{"compound": "Cu3AsS4", "space_group": "P-43m", "method": "RPBE", "remark": "−1.30 eV and −1.00 eV on other faces", "difference in adsorption energy (H minus OH) calculated with the RPBE functional [eV]": -1.31}
{"compound": "Cu4TmGe2", "space_group": "P42/mnm", "method": "RPBE", "remark": "+1.06 eV on another face", "difference in adsorption energy (H minus OH) calculated with the RPBE functional [eV]": 0.77}
{"compound": "ZnTi2N", "space_group": "Cmcm", "method": "RPBE", "remark": "+0.83 eV on another face", "difference in adsorption energy (H minus OH) calculated with the RPBE functional [eV]": 0.26}
{"compound": "MoZrSi", "space_group": "Pnma", "method": "RPBE", "remark": "+0.83 eV on another face", "difference in adsorption energy (H minus OH) calculated with the RPBE functional [eV]": 0.29}
{"compound": "Y4Ge3", "space_group": "I-43d", "method": "RPBE", "difference in adsorption energy (H minus OH) calculated with the RPBE functional [eV]": 1.60}
{"compound": "Hf3Zr2Ge3", "space_group": "Cmcm", "system": "slab: large", "method": "RPBE", "remark": "+1.45 eV and +1.43 eV on other faces", "difference in adsorption energy (H minus OH) calculated with the RPBE functional [eV]": 0.81}
{"compound": "Pt2PdSi", "space_group": "Cmcm", "method": "RPBE", "remark": "+0.19 eV and +0.34 eV on other faces", "difference in adsorption energy (H minus OH) calculated with the RPBE functional [eV]": 0.09}
{"compound": "CuGePSe", "space_group": "R3m", "method": "RPBE", "difference in adsorption energy (H minus OH) calculated with the RPBE functional [eV]": -0.46}